Simulation summary

InGaAlP3 [P3m1], +0.5% biaxial strain in the (0001) plane | r2SCAN (remark: without LO-TO splitting) | highest phonon wavenumber at q = 0 (without LO–TO splitting) 440 1/cm